ωB97M-V//r2SCAN+rVV10 run on InF3(01-12), ligand transfer F* + GeCl4 → Cl* + GeFCl3, which hands Cl to a top In atom (originally bonded to 6 F), 1.17 nm² cell (remark: r2SCAN+rVV10 missed its lab check on barriers; a more strongly bound state lies off this path) finished: overall energy barrier, desorption included (largest energy rise from any state to any later state) = 0.37 eV
RPBE run on Al in place of Mo at the coincidence heterointerface of tetragonal MoSi2(110) and TiN(001), 1 solute per 1.06 nm², 6:12 surface unit cell match, twist angle 1.7°, TiN strain 2.7% and -3.8% (remark: the same calculation in r2SCAN missed its lab check; an idealized interface, with no sites tried inside the TiN; a lower, rearranged form isn't counted) finished: solute-induced change in the work of separation per solute atom in the Rice-Wang model, solute on the MoSi2 side after fracture (negative = embrittling) = -0.86 eV
r2SCAN on HSE06 geometries run on HfO2 [Pca21], Al on Hf's site next to Y on Hf's site, charge -1, spin 1/2, about C1 symmetry, nucleus: O with 2 Hf at 2.05 to 2.09 Å and 1 Y at 2.13 Å, 2.93 Å from the atom with the most spin (remark: this charge is never the stable one; the electron may be partly the host's own; the sign means little, as η is near 1) finished: eQV_zz/h at the ¹⁷O nucleus = 1.57 MHz
ωB97X-D3(BJ) run on product-side complex on the gas-phase ligand-exchange pathway from InHCl2 + SiH4 to InH2Cl + SiH3Cl, S = 0 finished: relative entropy at 298 K and 1 bar (vs. separated reactants) = -122.7 J/(mol K), net charge of the first reactant fragment from Hirshfeld population analysis = -0.06 e
HSE06 run on monoclinic ZrO2 [P21/c], Ge–Hf defect pair (Ge_Zr–Hf_Zr), charge -1, spin 1/2, about C1 symmetry, nucleus: O with 3 Zr at 2.08 to 2.19 Å, 2.57 Å from the atom with the most spin (remark: this charge is never the stable one) finished: ¹⁷O principal hyperfine coupling constant (smallest in magnitude) = -27.8 MHz, ¹⁷O principal hyperfine coupling constant (middle by magnitude) = -27.9 MHz, principal component of A(¹⁷O) with the largest absolute value = -42.5 MHz, core spin-polarisation contribution to A_iso(¹⁷O) = 3.37 MHz
RPBE//rev-vdW-DF2 run on reaction 3 MoO2Br2(g) + 2 Si2H6(g) → Mo(s) + 2 MoOBr3(g) + 4 SiO(g) + 6 H2(g) (remark: this method missed its lab check, putting depositions too far uphill) finished: ΔEel for the reaction = 5.99 eV, Gibbs free energy change at 200 °C for gaseous reactants and products each at 1 bar = 1.29 eV, Gibbs free energy change at 300 °C for gaseous reactants and products each at 1 bar = 0.39 eV, Gibbs free energy change at 400 °C for gaseous reactants and products each at 1 bar = -0.51 eV
r2SCAN on r2SCAN+rVV10 geometries run on pristine W(110), intact adsorbed ZnEt2, areal coverage of 0.88 per square nanometer (remark: at best metastable, as a reacted form is lower) finished: work function after adsorption = 4.38 eV
PBEsol + harmonic transition-state theory on rescaled r2SCAN geometries and vibrations run on cubic ZrN [Fm-3m], P diffusing interstitially, ground state P on a N site with the N atom pushed out, 1 bar P2, dilute limit, no compound formation (remark: not checked against measurements; the small cell strains the saddle, raising its energy) finished: log10 permeability in atoms/(m·s) at 100 °C = -83.8, log10 permeability in atoms/(m·s) at 400 °C = -38.5, log10 permeability in atoms/(m·s) at 800 °C = -17.4
r²SCAN run on Hf0.5Zr0.5O2:Ce (Pca2₁, Ce on 12.5% of cation sites), in-plane cell vectors of the polar phase's (001) plane scaled by 0% biaxial strain, own orientation of lowest energy, one special quasi-random Hf14Zr14Ce4O64 cell (remark: not checked against measurements) finished: energy difference from the polar Pca2_1 film, E − E_film(Pca2_1) = 0.0 meV per formula unit
PW6B95-D3(BJ)//ωB97X-D3(BJ) run on gas-phase protolysis Ru(acac)2(CO)2 + H2O2 → Ru(acac)(OOH)(CO)2 + Hacac, Hacac: acetylacetone (enol), acac: acetylacetonate (remark: the same calculation in ωB97M-V missed its lab check on activation energies; the saddle lies below the separated products; part of the path wasn't followed, so the barrier may be higher) finished: enthalpy of the singlet transition state relative to the separated reactants at 298 K = 28.6 kJ/mol
HSE06 run on zinc-blende CdTe [F-43m], O migration by the interstitial mechanism, path: the lowest for long-range travel, charge 0 (remark: not checked against measurements) finished: activation barrier for hopping = 1.07 eV
r2SCAN+rVV10 on rev-vdW-DF2 geometries run on pristine Ir(111), ordered monolayer of the carboxylic acid C9H18O2 (R-COOH → RCOO* + ½ H2, R = octyl), molecular coverage 4.49 nm⁻², 2 per periodic cell (remark: not checked against measurements) finished: work function of the unfunctionalized surface = 5.64 eV
r2SCAN+rVV10 run on short-circuited capacitor of tetragonal P4mm KNbO3(001) with Ni-terminated NiAl(001) electrodes, film of 16 cation layers, bottom termination NbO2, top termination KO, CsCl-structure NiAl electrodes matched to the film lattice, ideal abrupt interfaces, single-domain, P directed away from the bottom interface, planes numbered from the bottom interface (remark: not checked against measurements) finished: cation–anion polar displacement along the film normal in cation plane 7 = 0.15 Å, cation–anion polar displacement along the film normal in cation plane 8 = 0.10 Å, cation–anion polar displacement along the film normal in cation plane 9 = 0.15 Å, cation–anion polar displacement along the film normal in cation plane 10 = 0.10 Å, cation–anion polar displacement along the film normal in cation plane 11 = 0.15 Å, cation–anion polar displacement along the film normal in cation plane 12 = 0.10 Å
r2SCAN+rVV10 run on OH-covered bixbyite In2O3(111), bridging OH site density 3.4 per nm², reaction O-H* + MgCp2 → O-Mg(C5H5)* + CpH (first ligand exchange), surface supercell of 1.78 nm² (remark: this method missed its lab check on barriers; a higher saddle may lie on the way; a lower path may exist) finished: activation energy from the adsorbed state = 1.45 eV, transition state energy with respect to the isolated reactants = -0.26 eV, reverse activation energy from the adsorbed products = 1.34 eV, overall activation energy, largest rise from any state to a later one, with desorption included = 1.45 eV
r²SCAN run on an extra Ca atom in amorphous Si2N2O, charge +2, mean over cells' lowest sites (remark: a learned potential made the glass; the guest binds to a flaw of the glass in some cells) finished: Bader charge of Ca = 1.65 e, total spin magnetic moment = 0.0 μB
PBEsol on HSE06 geometries run on rutile SnO2 [P42/mnm], Ir substitutional on Sn (Ir_Sn), charge +1, spin 1, about D2h symmetry, nucleus: O with 1 Ir at 1.94 Å and 2 Sn at 2.15 Å, 1.94 Å from the atom with the most spin, mean of 2 alike finished: a_iso(¹⁷O) = -2.09 MHz, uniaxial hyperfine constant b of the oxygen-17 nucleus (A∥ = a + 2b) = -8.83 MHz, eQV_zz/h at the ¹⁷O nucleus = 5.65 MHz, N↑ − N↓ in the atom's Voronoi cell = 0.168 electrons
r²SCAN run on a-Ga-Zn-O (cation ratio Ga:Zn = 1:2), O atom (bonded to 1 Ga and 2 Zn at 1.83 to 1.96 Å), quenched structure 3, no defects (remark: such values missed their lab check; a learned potential made the glass) finished: ¹⁷O quadrupole coupling constant (C_Q) = 4.41 MHz, asymmetry parameter η of the electric field gradient tensor = 0.54
harmonic transition-state theory on RPBE//rev-vdW-DF2 run on reaction SiCl4* → SiCl3* + Cl* on Ni-terminated δ-Ni2Si(100) (b < a < c) with 22.9 Ni per nm² preadsorbed, A = 1.05 nm² (remark: the saddle is mainly another motion than the bond's breaking; may be too fast, as any rise to the separated fragments isn't counted; further bonds break past the saddle; the reactant is unbound in this method, so this means little) finished: log₁₀ of the forward rate constant kf (s⁻¹) at 200 °C = 9.6, log₁₀ of the forward rate constant kf (s⁻¹) at 300 °C = 10.1, log₁₀ of the forward rate constant kf (s⁻¹) at 400 °C = 10.5
r²SCAN run on a-InGaZnO (In:Ga:Zn = 2:1:2), O atom (bonded to 2 In and 1 Zn; 3.02 Å from the defect) at two interstitial H from a split H2 (charge 0; as one H on metal and a hydroxyl; the metals nearest to either H are Zn at 1.6 Å, In at 2.7 Å, In at 2.8 Å, Zn at 2.8 Å and In at 3.1 Å) (remark: such values missed their lab check; a learned potential made the glass; the sign means little, as η is near 1) finished: ¹⁷O quadrupole coupling constant (C_Q) = -2.99 MHz, asymmetry parameter η of the electric field gradient tensor = 0.91
rev-vdW-DF2//r2SCAN+rVV10 run on GaN(10-10) whose top Ga and N atoms carry one OH and one H respectively, after adsorbing 4.1 HF per nm², cell area 0.99 nm² (remark: a rebuilt layer, which a real surface needn't reach) finished: shift of the vacuum level from the unmodified surface, relative to the potential deep in the slab = -0.34 eV
r2SCAN+rVV10 run on free-standing (111) slab of nonpolar orthorhombic (Pbcn) Hf0.5Zr0.5O2 with 5 cation layers, Miller indices referred to a 4.9 × 5.7 × 5.2 Å cell, alternating Hf and Zr planes, 1 HF adsorbed per 48 Å² cell on each surface (remark: not checked against measurements; it may have no barrier to the lower form; sensitive to the arrangement of H; only metastable) finished: mean bond length of OH with 2 nearest-neighbour cations at the face of lower vacuum energy = 2.15 Å, average net Bader charge of OH with 2 cation neighbors at the lower-vacuum-level surface = -0.67 e
r2SCAN+rVV10 run on otherwise Cl-passivated Ge(001)-2×1 surface, reaction SiH3Cl(g) → SiH3* + Cl* (dissociative adsorption) at the two atoms of one dimer (bare Ge and bare Ge), surface supercell of 2.56 nm² (remark: not checked against measurements) finished: energy of adsorption before reaction, with negative values for bound states = -0.72 eV, E_rxn (product vs. separated reactants) = -1.57 eV
LAK on r2SCAN geometries run on a-InGaZnO (In:Ga:Zn = 5:1:3), In atom (neighbours O at 2.07, 2.09, 2.11, 2.20 and 2.23 Å; nearest metal In at 3.21 Å; 5.32 Å from the defect) at an O vacancy holding one H (charge 0; as H on metal; the missing O was bonded to 2 In and 2 Zn; nearest metals Zn at 2.0 Å, In at 2.1 Å, In at 2.1 Å, Zn at 3.2 Å and Zn at 3.5 Å) (remark: not checked against measurements; a learned potential made the glass; it may ionize in a larger cell; the isotropic part lacks core polarization; this form is never the stable one in HSE06) finished: ¹¹⁵In isotropic hyperfine coupling constant = 75.5 MHz, ¹¹⁵In A-tensor principal value (smallest by absolute value) = 72.7 MHz, principal ¹¹⁵In hyperfine coupling constant of intermediate magnitude = 73.0 MHz, largest-magnitude eigenvalue of the In-115 hyperfine matrix = 80.7 MHz
r2SCAN on HSE06 geometries run on wurtzite AlN [P63mc], Mg–vacancy defect pair (Mg_Al–V_N), charge +1, spin 1/2, about Cs symmetry, nucleus: Mg with 3 N at 1.99 to 2.01 Å, part of the defect, 3.33 Å from the atom with the most spin finished: ²⁵Mg NQCC = 23.8 MHz, N↑ − N↓ in the atom's Voronoi cell = 0.145 electrons